[DFT-LDA] tetragonal Hf₄TiSnSi₂O₁₆ (space group P4̄m2, tetragonal): E_f = -3.38 eV atom⁻¹
[GGA-PBE] SnGe4Si (space group P3m1): calculated electronic band gap = 0.00 eV
[PET-MAD-S 1.6 (machine-learned potential)] orthorhombic ordered Sn₂.₅Ge₀.₅C₂ (space group Imm2, orthorhombic): E_f = 0.76 eV atom⁻¹
[GGA-PBE] orthorhombic BaPbSn₂O₆ (space group Pmm2, orthorhombic): calculated min. direct gap = 1.307 eV
[MACE-MPA-0 (machine-learned potential)] rhombohedral ordered In₀.₅GaAl₀.₅O₃ (space group R3, rhombohedral), under biaxial strain of +1% in the (0001) plane: volume per atom = 10.5 Å³ per atom
[PBE+D4] BiSbTe₃, atomically thin sheet, uniaxially strained in-plane by +0.75%, normal to a shortest lattice vector: electron affinity = 4.29 eV
[r²SCAN0] orthorhombic InB₃N₂P₂ (space group Pmm2, orthorhombic): calculated electronic band gap = 2.08 eV
[r²SCAN] MoPtSi (space group F-43m): volume per atom = 17.1 Å³ per atom